{"compound": "AgCuIn2Te4", "space_group": "I-4, no. 82", "method": "HSEsol", "computed least direct gap [eV]": 0.99, "density [g/cm³]": 6.09, "energy above competing phases [meV/atom]": 3}